Computed values

Q: What does r2SCAN give for Br_Te (next to 3 Hf) in a sheet of Hf2TiSe2Te4 (1 out of 12) (remark: doubtful)?
A: The work function Φ is 4.86 eV.

Task: estimate the PBEsol result for V_Sr^{0} (site 1 of 4) in Sr3Mg2 [P4/mmm] (40-site supercell).
Answer: D(E) averaged from about 0.4 eV below to about 0.4 eV above EF 1.038 states/eV per atom

Task: estimate the PET-MAD-S 1.6 (machine-learned potential) result for Cd2GeTe4 [I-42m].
Answer: average volume per atom 35.4 Å³ per atom

Q: What does PBEsol+DMFT give for thortveitite-type Mn2As2O7 (remark: not the ground state)?
A: The largest lasting magnetic moment of any d shell in the paramagnetic regime is 4.866 μ_B and the maximum instantaneous local moment of a d shell is 4.880 μ_B.

Q: What does LDA (VWN) give for CeNi2 [Fd-3m]?
A: The D(E) averaged from about 0.4 eV below to about 0.4 eV above EF is 2.115 states/eV per atom.

Task: estimate the PBEsol result for V_Ga^{0} in Sc3Rh2PdGa3 [P31m] (27-site supercell).
Answer: D(E) averaged from about 0.4 eV below to about 0.4 eV above EF 0.636 states/eV per atom

Q: What does HSE06 give for Lu_Ba in BaCa2ZnSe4 [Cmcm] (25% Lu doping) (remark: doubtful)?
A: The total spin moment per cell is 0.000 μ_B and the largest local spin magnetic moment μ_spin is 0.000 μ_B.

Task: estimate the HSE06@PBE result for the GeSiO4 (001) surface [P21/c] (7.0 Å thick layer).
Answer: valence band maximum below the vacuum level 8.45 eV

Task: estimate the GFN1-xTB (tight binding) result for Ga8P6AsSb [Amm2].
Answer: bulk modulus B 66 GPa

Q: What does PBEsol+DMFT give for a (111) film of WMo (about 7 Å thick, with Ta for the outermost W)?
A: The largest lasting magnetic moment of any d shell in the paramagnetic regime is 0.036 μ_B, the maximum instantaneous local moment of a d shell is 1.746 μ_B and the ratio of the quasiparticle effective mass to the band mass is 1.047.

Task: estimate the r2SCAN result for Ge5Si [P2/m].
Answer: length of lattice vector a 6.892 Å, unit cell dimension b 3.983 Å and cell parameter along the c axis 9.748 Å

Task: estimate the SCAN+rVV10 result for KClF2 [R-3m] (remark: doubtful: it includes the strain energy of another functional's geometry).
Answer: enthalpy of formation -1.88 eV per atom